formula  symmetry  system  method  remark  result
gas-phase dissociation WO2(OMe)2 → WO(OMe)2 + O  -  -  CCSD(T)//ωB97X-D3(BJ)  not checked against measurements  bond dissociation energy (BDE) at 0 K 6.89 eV
dissociation of adsorbed SiH3CH3 into adsorbed SiH2CH3 and adsorbed H on the Si-terminated (011) surface of MnP-type RhSi (b < a < c setting) precovered with 20.2 Rh per nm²  -  periodic surface cell of 1.58 square nanometres  harmonic transition-state theory on rev-vdW-DF2  this method missed its lab check on clean surfaces' barriers; it may split as it lands; the saddle has no imaginary mode on a rigid slab; the saddle is mainly another motion than the bond's breaking; further bonds break past the saddle  log10 of the rate constant of the forward reaction in s⁻¹ at 200 °C 12.5; log10 of the rate constant of the forward reaction in s⁻¹ at 300 °C 12.5; log10 of the rate constant of the forward reaction in s⁻¹ at 400 °C 12.5
gallium mononitride (GaN)  -  complex of a N-site vacancy and a Fe-on-Ga substitution, total spin moment of 4 μB in the 0 charge state and 3 μB in the -1 charge state  r2SCAN  such values missed their lab check  spectral width of the emission at T = 0 K (h⁺ capture, initial q = -1) 0.39 eV
amorphous In-Ga mixed oxide with a molar In-to-Ga ratio of 3:1  -  O atom (bonded to 4 In; 3.55 Å from the defect) (the higher in coupling of 2 such) at interstitial H (charge +1; as a hydroxyl; nearest metals In at 2.4 Å, In at 2.4 Å, In at 2.8 Å, In at 2.9 Å and In at 2.9 Å)  r2SCAN  such values missed their lab check; a learned potential made the glass  C_Q (e²qQ/h) of ¹⁷O -1.43 MHz; η (EFG) 0.24
hydroxylated α-Al2O3(0001), with 15.3 bridging OH per nm²  -  O atom (in Cl3HOW; bonded to H and W; accepting an H bond from O) of the adsorbed product of the step O-WCl4* + H2O → O-WCl3(OH)* + HCl (earlier: WCl5 binds at O-H and loses Cl as HCl), coverage 0.73 per nm²  HSE06 ΔSCF on r2SCAN+rVV10 geometries  its lab check passed, but had no case like this; the product may have lower forms  O 1s binding energy (referenced to the vacuum level of the adsorbate-free surface, calibrated to one measured line) 535.52 eV; O 1s BE shift from the substrate signal 1.36 eV
a Si vacancy near the interface of HfO2/SiO2 on Si(110)  -  2.8 Å into the Si from interface 1, the upper (110) face of Si against SiO2, at a site bonded to 4 Si, Fermi level at the VBM of Si, against Si  r2SCAN  one site in one model; includes a wider rearrangement of the stack; not converged with the cell's size; not checked against measurements  ΔHf (q = +2) 2.93 eV
the aqueous cleavage of the Si-O bond of SiF3-OSiH3 (a cluster model of SiO2) by NH2OH (by its O)  -  3 further explicit waters, etchant at 1 mol/L, associative path  LC-ωPBE-D3(BJ)/SMD//B3LYP-D4  this method missed its lab check  Gibbs free energy of the third intermediate (adduct) relative to the separated reactants at 25 °C -16.7 kJ mol⁻¹; ΔG_IM4 relative to the sum of the isolated reactants (adduct, T = 25 °C) 13.0 kJ mol⁻¹; Gibbs free energy of the fifth intermediate (adduct) relative to the separated reactants at 25 °C 5.4 kJ mol⁻¹; ΔG(TS6, Si–O cleavage) vs. separated reactants at 25 °C 16.8 kJ mol⁻¹; ΔG(separated reactants → product complex) at 25 °C -11.2 kJ mol⁻¹
hydroxylated monoclinic ZrO2(001), with 7.5 bridging OH per nm², after replacing 7.5 OH per nm² by Br  -  reaction OH(surface) + HBr(g) → Br(surface) + H2O(g), in-plane supercell area: 1.07 nm2  RPBE//r2SCAN+rVV10  not checked against measurements  average ΔE of reaction over the coverage range from zero to the present coverage 0.37 eV; mean ΔE_rxn from 5.6 nm⁻² up to this coverage 1.24 eV
(NH2 + H)/Si(100)-(2×1) with one pair on every dimer and all pairs oriented alike along the row  -  band of the bend of NH bonded to Hf and Si (mixed with the N-C stretch of CH3 bonded to N; 2 modes per cell) at the reacting site after the step N-H* + Hf(NEtMe)4 → N-Hf(NEtMe)3* + HNEtMe, slab model with a cell area of 1.2 nm²  r2SCAN+rVV10  the product may have lower forms  participation of the named motion in the band 36 %
bond cleavage in adsorbed SiBr3Cl yielding SiBr3* + Cl* on the Mo/Si termination of tetragonal MoSi2(110)  -  -  harmonic transition-state theory on r2SCAN+rVV10//rev-vdW-DF2  the same calculation in rev-vdW-DF2 missed its lab check on barriers; the barrier may be too low, as DFT didn't follow the whole path  log10 of the rate constant of the forward reaction in s⁻¹ at 200 °C 8.0; log10 of the rate constant of the forward reaction in s⁻¹ at 300 °C 8.8; log10 of the rate constant of the forward reaction in s⁻¹ at 400 °C 9.3; lg(k_rev/s⁻¹) at 300 °C, site-normalised, unit coverages 4.5; log10 of the reactive uptake coefficient per gas-surface collision at T = 300 °C 0.0
structurally distorted (100)-oriented cubic TaN with a bare surface  -  C atom (bonded to 2 H, C and Ga; one of 2 alike) of intact adsorbed GaEt3, coverage = 0.65/nm2  r2SCAN ΔSCF on r2SCAN+rVV10 geometries  not checked against measurements; the thin slab distorts; the surface is metastable, as it has a lower form; the slab is probably too thin, so it may be 0.4 eV off; the hole is probably overscreened in this small cell  core-level C 1s binding-energy shift (relative to C bonded to 2 H, C and Ga in gaseous GaEt3, after adding the adsorbate-free surface's work function) -1.46 eV; final-state (screening) part of the C 1s shift (relative to C bonded to 2 H, C and Ga in gaseous GaEt3, after adding the adsorbate-free surface's work function) -1.62 eV
gaseous SnMeBr3  -  name: tribromo(methyl)tin  G0W0@ωB97X-D3(BJ)//ωB97X-D3(BJ)  -  electron binding energy of occupied level 1, numbered downward from the highest with degenerate levels taken together 10.8 eV
alpha-quartz SiO2  P3221  N on O's site next to interstitial Na, charge -1, spin 1/2, about C1 symmetry, nucleus: O with 2 Si at 1.59 to 1.66 Å, 1.66 Å from the atom with the most spin  DD-PBE0 on HSE06 geometries  this charge is never the stable one  isotropic hyperfine interaction with the oxygen-17 nucleus -14.2 MHz; ¹⁷O dipolar hyperfine coupling T (A∥ = a_iso + 2T) -1.94 MHz; ¹⁷O quadrupole coupling constant -5.45 MHz; integrated spin magnetization in the atom's Voronoi volume 0.013 electrons
cubic aluminium arsenide (AlAs)  F-43m  lattice As atom given an initial recoil energy, PKA bonded to 4 Al, 144-atom supercell, T = 0 K, recoil about 3° off [-1-1-1] and 3° from the direction to a bonded neighbor, impact parameter 0.1 Å with the Al atom 2.5 Å ahead, single trajectory at a PKA energy of 11.9 eV  r2SCAN  not checked against measurements  stored energy E_stored of the displacement damage after structural relaxation 5.43 eV
low-density a-InGaZnO4 (ρ = 4.75 g/cm³)  -  O atom (of a hydroxyl; neighbours Ga at 1.87 Å (which has 4 O), In at 2.21 Å (6 O); H at 0.964 Å; 0.96 Å from the defect) at interstitial H (charge +1; as a hydroxyl; nearest metals Ga at 2.4 Å, In at 2.7 Å, Ga at 3.3 Å, Zn at 3.5 Å and Ga at 3.7 Å), convolved with a 1 eV broadening function, energies calibrated on the observed peak of ZnO  LAK with a full core hole on r2SCAN geometries  such values missed their lab check; a learned potential made the glass  photon energy at which the O K-edge absorption cross section first reaches 0.25 Mb 533.44 eV; center of mass of the O K-edge XAS spectrum between 528 and 548 eV 539.19 eV; X-ray absorption peak energy Ep (O K edge, 1st of 2 peaks) 535.7 eV; position of the 2nd of 2 oxygen K-edge absorption peaks 540.9 eV
amorphous In-Zn oxide (In:Zn = 5:1)  -  O atom (bonded to 3 In and 1 Zn; 3.58 Å from the defect) at interstitial H (charge +1; as a hydroxyl; nearest metals Zn at 2.4 Å, In at 2.6 Å, In at 2.7 Å, In at 2.8 Å and Zn at 2.8 Å)  HSE06 on r2SCAN geometries  such values missed their lab check; a learned potential made the glass  C_Q (e²qQ/h) of ¹⁷O 0.94 MHz
solution-phase equilibrium C2H7NO + [Ru(C2H7NO)(H2O)4]²⁺ ⇌ [Ru(C2H7NO)2(H2O)2]²⁺ + 2 H2O (solvent: water)  -  ligand, in any protonation state: ethanolamine  LC-ωPBE-D3(BJ)/SMD//B3LYP-D4 with no outer waters  the same calculation in ωB97M-V/SMD missed its lab check; the method's mean absolute error on like measurements is 10.4 log units  log K for binding at 25 °C 12.1
Ir(MeCp)(cod) adsorbed on Ir(211) precovered with 5.5 H per nm²  -  1.82 nm² cell, cod: 1,5-cyclooctadiene  optB88-vdW//rev-vdW-DF2  the same calculation in rev-vdW-DF2 missed its lab check on clean surfaces; an adsorbate's ring lies on the surface, and has nearly left its metal  adsorption energy, with more negative values meaning stronger binding -3.03 eV
the aqueous cleavage of the Ge-O bond of Ge(OH)3-OGe(OH)3 (a cluster model of GeO2) by HF  -  no further explicit waters, etchant at 1 mol/L, associative path  r2SCAN-D4/SMD//B3LYP-D4  this method missed its lab check  ΔG‡ at 25 °C (maximum rise in G from the reactants or any prior minimum) 63.9 kJ mol⁻¹; log10(k_Eyring/s⁻¹) per bond at 25 °C with 1 mol/L etchant 1.6
amorphous Ga-Zn mixed oxide with a molar Ga-to-Zn ratio of 1:1  -  Ga atom (bonded to 5 O; to 4 O without the defect; 3.56 Å from the defect) at interstitial H (charge -1; as H on metal; nearest metals Zn at 1.6 Å, Zn at 1.7 Å, Ga at 2.8 Å, Ga at 3.3 Å and Zn at 3.4 Å)  r2SCAN  such values missed their lab check; a learned potential made the glass; usually not the lowest form at this charge; includes a lasting rearrangement of the glass  ⁷¹Ga quadrupolar coupling constant C_Q -10.1 MHz; η (EFG) 0.89
amorphous InGaZnO_x (In/Ga/Zn molar ratio 5/1/6)  -  Zn atom (bonded to 5 O; 3.26 Å from the defect) at interstitial H (charge +1; as a hydroxyl; nearest metals In at 2.6 Å, In at 2.6 Å, Zn at 2.7 Å, Zn at 2.7 Å and In at 3.0 Å)  HSE06 on r2SCAN geometries  such values missed their lab check; a learned potential made the glass; the sign means little, as η is near 1  ⁶⁷Zn quadrupolar coupling constant C_Q -15.3 MHz
O vacancy with added H near the interface of SiO2 on relaxed Si0.5Ge0.5(001)  -  in the amorphous SiO2, 0.0 Å away from interface 1  HSE06  one site in one model; this method missed its lab check  E(+1/-1) − EV, with EV of Si0.5Ge0.5 0.38 eV
Si2Cl6/C54-TiSi2(111) (Si termination, Cl precoverage 8.8 nm⁻²)  -  periodic surface cell of 1.36 square nanometres  rev-vdW-DF2  the surface itself rearranges; the layer rearranges into a lower form than its reference; the layer has a lower arrangement that the search missed; the search may have missed a lower arrangement of the layer; may include a further rebuilding of the surface  sum of net atomic Bader charges over the adsorbate 0.01 e; adsorption-induced work function change -0.08 eV; harmonic ν_max of the adsorbate 591 cm⁻¹
bare Si0.5Ge0.5(100), with buckled dimers (p(2×2))  -  recoil ejection of Ge from the surface, kick along the outward normal to the Ge atom, which has 3 Ge-Si bonds to the surface and lies 0.05 Å below the highest atom, 1.22 nm² cell at 0 K  r2SCAN+rVV10 on r2SCAN geometries  not checked against measurements  ΔE for removal of neutral Ge to infinity (all atoms frozen) 5.97 eV
hexagonal vanadium disilicide (VSi2)  P6222  freestanding 1.9 nm thick membrane with (0001) surface orientation, made, 9 atomic layers thick, [11-20] transport at 300 K, states projected onto atom-centered spheres  r2SCAN  magnetic here, unlike the bulk, perhaps spuriously  layer-resolved ballistic conductance fraction (layer 7 from the top, mixed V–Si plane) 12.2 %; layer-resolved ballistic conductance fraction (layer 8 from the top, mixed V–Si plane) 9.7 %; layer-resolved ballistic conductance fraction (layer 9 from the top, mixed V–Si plane) 8.8 %
surface-fluorinated monoclinic HfO2(-111) (F areal density 18.3 nm⁻²)  -  recoil ejection of HfF5 from the surface, kick along the outward normal to the entire HfF5 group with the ligands it shares with neighbours, 3 Hf–O and 7 F–Hf surface bonds, Hf 1.78 Å beneath the top atom, cell area 1.31 nm², 0 K  RPBE on r2SCAN geometries  not checked against measurements  neutral HfF5 removal energy at frozen geometry 14.98 eV
Si2CN4  Aea2  Bi on Si's site  DD-RSH-CAM  a further charge may be stable; the carriers may be the host's own; a charge may not be stable; this method missed its lab check  most positive stable charge state 1 e; lowest value of q among the stable charge states -3 e
amorphous Ga-Zn mixed oxide with a molar Ga-to-Zn ratio of 2:1  -  Ga atom (neighbours O at 1.82, 1.82, 1.84 and 1.97 Å; nearest metal Zn at 3.06 Å; 5.07 Å from the defect) at an O vacancy holding one H (charge 0; as H on metal; the missing O was bonded to 2 Ga and 1 Zn; nearest metals Ga at 1.8 Å, Zn at 2.0 Å, Ga at 2.4 Å, Ga at 2.6 Å and Zn at 3.2 Å)  r2SCAN  a learned potential made the glass; it may ionize in a larger cell; this form is never the stable one in HSE06  integrated s spin density within the atom's PAW sphere 0.006 electrons; p component of the local spin magnetization in the PAW sphere 0.003 electrons; local d spin magnetization in the PAW sphere 0.001 electrons
ordered Hf0.5Zr0.5O2  Pc  complex of an Y-on-Hf substitution and a F-on-O substitution, polar orthorhombic phase, Hf and Zr in alternate (001) planes, charge +1, spin 1/2, on the O site with 2 Hf and 1 Zr at a mean 2.11 Å, about C1 symmetry, nucleus: F with 1 Y at 2.20 Å, 1 Zr at 2.21 Å, 1 Hf at 2.23 Å and 1 O at 2.41 Å, part of the defect, 3.17 Å from the atom with the most spin  r2SCAN on HSE06 geometries  a lower, rearranged state exists  integrated spin magnetization in the atom's Voronoi volume -0.001 electrons
hydroxylated wz-ZnO(0001) (5.6 μ-OH nm⁻²)  -  surface Zn atom (bonded to 5 O; 1.2 Å below the adsorbate-free surface's top heavy atom; one of 2 alike) beside the adsorbed product of the step O-H* + O-InMe2* → (O)2InMe* + CH4 (earlier: InMe3 binds at O-H and loses Me as CH4), coverage = 0.92/nm2  PBEsol ΔSCF on r2SCAN+rVV10 geometries  its lab check passed, but had no case like this; the slab has an unscreened polarization field; the slab's own field lowers the top's lines by roughly 0.2 eV against the substrate's; its calibration, in a metal, may not carry over; the product may have lower forms  Zn 2p3/2 binding energy (referenced to the vacuum level of the adsorbate-free surface, calibrated to one measured line) 1023.89 eV
β-Ga2O3 (C2/m) with La on 1.67% of the Ga sites (6.3×10²⁰ cm⁻³)  -  periodic array of neutral dopants, site beside 6 O, at the undoped r2SCAN lattice, no spin-orbit coupling  LAK on r2SCAN geometries  not checked against measurements  zone-folding-corrected conduction-band group velocity relative to the undoped band's, at the Fermi level that one electron per dopant would give 0.99; unfolded CB spectral weight at EF assuming 1 e⁻ per dopant 96 %; proportion of conduction-band wavefunction weight on La sites at EF assuming one electron per dopant 0.2 %; CB weight on replaced host atom (undoped, at EF for n = N_dopant) 0.9 %
Si substituting for Mo at the coincidence interface of tetragonal MoSi2(110) with Si-terminated 3C-SiC(111)  -  SiC strained -2% and -2.3% to fit a 4:9 surface-cell match at 0.1°, antisite density one per 0.71 nm²  r2SCAN  not checked against measurements; an idealized interface, with no sites tried inside the SiC  E_seg^FS, antisite from bulk MoSi2 to the MoSi2 fracture surface (negative = binding) -4.32 eV